Computed values

At the DFT-HSE06 level, Li vacancy in Li5ReO6 in C2/m (site 4h at 0 0.17 0.5) (remark: further charges may be stable) shows a (-/+) CTL above the VBM of 1.15 eV and a (-/+) CTL below the CBM of 2.45 eV.

According to DFT-r2SCAN, a complex of Mg replacing Zr and Ti replacing Zr (Mg$_{Zr}$–Ti$_{Zr}$) in monoclinic ZrO$_{2}$ has a (2-/0) CTL above the VBM of 0.55 eV and a (3-/2-) CTL above the VBM of 3.87 eV.

At the r2SCAN with HSE06 band edges level, interstitial H in MoN2 in P63/mmc shows a (0/+) CTL above the VBM of 1.52 eV and a (0/+) CTL below the CBM of 0.05 eV.

According to r2SCAN with HSE06 band edges, a Zn interstitial defect (Zn$_{i}$) in fluorite CeO$_{2}$ (remark: further charges may be stable) has a (+/2+) CTL above the VBM of 3.08 eV and a (+/2+) CTL below the CBM of 0.43 eV.

According to r2SCAN+rVV10 with HSE06 band edges, a H interstitial defect (H$_{i}$) in ordered CuAlTe$_{1.5}$Se$_{0.5}$ in C2 has a (-/+) CTL above the VBM of 0.60 eV and a (-/+) CTL below the CBM of 1.45 eV.

According to r2SCAN with HSE06 band edges, S replacing O (S$_{O}$) in ZnSeO$_{3}$ in Pnma (crystallographic site 8d, x/a = 0.19, y/b = 0.08, z/c = 0.37) (remark: further charges may be stable) has a (3+/4+) CTL above the VBM of 0.40 eV, a (3+/4+) CTL below the CBM of 4.78 eV, a (2+/3+) CTL above the VBM of 0.70 eV, a (2+/3+) CTL below the CBM of 4.48 eV, a (0/2+) CTL above the VBM of 1.27 eV and a (0/2+) CTL below the CBM of 3.91 eV.

According to DFT-HSE06, F replacing Te (F$_{Te}$) in In$_{2}$TeSe$_{2}$ in I4$_{1}$md has a (-/+) CTL above the VBM of 1.28 eV and a (-/+) CTL below the CBM of 0.93 eV.

At the DD-RSH-CAM level, Sb replacing Se (Sb$_{Se}$) in GaSe in C2/m (lattice site 4i, frac. coords [0.34, 0, 0.32]) shows a (0/+) CTL above the VBM of 0.27 eV, a (0/+) CTL below the CBM of 2.25 eV, a (-/0) CTL above the VBM of 0.74 eV and a (-/0) CTL below the CBM of 1.77 eV.

According to r2SCAN with HSE06 band edges, Co replacing Cu (Co$_{Cu}$) in ordered CuAlTe$_{0.5}$Se$_{1.5}$ in C2 (remark: further charges may be stable) has a (0/+) CTL above the VBM of 0.91 eV and a (0/+) CTL below the CBM of 1.18 eV.

At the r2SCAN+rVV10 with HSE06 band edges level, C on Te's site in ZnTe in F-43m (remark: further charges may be stable) shows a (2-/-) CTL above the VBM of 0.40 eV and a (2-/-) CTL below the CBM of 1.92 eV.

At the r2SCAN with HSE06 band edges level, Se on As's site in FeAs2 in Pnnm shows a (0/+) CTL above the VBM of 0.63 eV and a (0/+) CTL below the CBM of 0.68 eV.

At the r2SCAN with HSE06 band edges level, interstitial O in SrSn(PO4)2 in C2/c shows a (2-/-) CTL above the VBM of 4.06 eV and a (2-/-) CTL below the CBM of 1.76 eV.

At the r2SCAN with HSE06 band edges level, Ge replacing In (Ge$_{In}$) in ZrAuIn in F$\bar{4}$3m shows a (0/+) CTL above the VBM of 0.67 eV and a (0/+) CTL below the CBM of 0.01 eV.

At the PBE0 level, Ca on Hf's site next to N on O's site in monoclinic HfO2 in P21/c (remark: the host may rearrange around Ca_Hf–N_O(+5); Ca_Hf–N_O(+5) may not be converged; the host may rearrange around Ca_Hf–N_O(+4); Ca_Hf–N_O(+4) may not be converged) shows a (4+/5+) CTL above the VBM of 0.55 eV.

At the DFT-HSE06 level, Nb replacing Zr (Nb$_{Zr}$) in SrZr(PO$_{4}$)$_{2}$ in P$\bar{1}$ shows a (0/+) CTL above the VBM of 3.17 eV, a (0/+) CTL below the CBM of 2.92 eV, a (-/0) CTL above the VBM of 4.61 eV and a (-/0) CTL below the CBM of 1.49 eV.

According to DFT-r2SCAN, a complex of Li replacing Zn and Li replacing Zn (Li$_{Zn}$–Li$_{Zn}$) in ZnSe has a (2-/0) CTL above the VBM of 0.09 eV.

At the r2SCAN with HSE06 band edges level, a Ge interstitial (Ge$_{i}$) in Mg$_{2}$GeO$_{4}$ in Imma (remark: further charges may be stable) shows a (2+/4+) CTL above the VBM of 3.35 eV, a (2+/4+) CTL below the CBM of 1.57 eV, a (0/2+) CTL above the VBM of 4.10 eV and a (0/2+) CTL below the CBM of 0.82 eV.

At the DFT-HSE06 level, Cl on O's site in high-pressure clinoenstatite (MgSiO3) in C2/c (site 8f at 0.12 0.27 0.13) shows a (-/+) CTL above the VBM of 5.48 eV and a (-/+) CTL below the CBM of 1.15 eV.

According to DFT-HSE06, a H interstitial defect (H$_{i}$) in LiNbAs$_{2}$O$_{7}$ in P1 has a (-/+) CTL above the VBM of 2.91 eV and a (-/+) CTL below the CBM of 1.38 eV.

At the r2SCAN with HSE06 band edges level, an O monovacancy (V$_{O}$) in Sr$_{3}$WO$_{6}$ in P2$_{1}$/c (atomic position 4e: 0.39, 0.05, 0.28) (remark: further charges may be stable; From another starting structure this defect rearranged the whole cell, so a lower form exists, its energies are upper limits, and its levels may be wrong) shows a (+/2+) CTL above the VBM of 3.50 eV, a (+/2+) CTL below the CBM of 1.03 eV, a (0/+) CTL above the VBM of 4.11 eV and a (0/+) CTL below the CBM of 0.42 eV.

According to r2SCAN+rVV10 with HSE06 band edges, a Ca monovacancy (V$_{Ca}$) in CaCdSn$_{2}$Se$_{4}$ in P2/m has a (-/0) CTL above the VBM of 0.00 eV, a (-/0) CTL below the CBM of 0.27 eV, a (2-/-) CTL above the VBM of 0.00 eV and a (2-/-) CTL below the CBM of 0.27 eV.

According to PBE0, Na on Ca's site next to Y on Ca's site in CaF2 in Fm-3m has a (0/+) CTL above the VBM of 1.24 eV.

According to r2SCAN with HSE06 band edges, C replacing N (C$_{N}$) in BaSi$_{6}$N$_{8}$ in Imm2 (Wyck. 4d, x/a = 0, y/b = 0.32, z/c = 0.14) has a (0/+) CTL above the VBM of 0.46 eV, a (0/+) CTL below the CBM of 4.05 eV, a (-/0) CTL above the VBM of 1.74 eV and a (-/0) CTL below the CBM of 2.78 eV.

At the DD-RSH-CAM level, interstitial H in Cd4SeS3 in R3m shows a (0/+) CTL above the VBM of 2.20 eV, a (0/+) CTL below the CBM of 0.02 eV, a (-/0) CTL above the VBM of 2.21 eV and a (-/0) CTL below the CBM of 0.02 eV.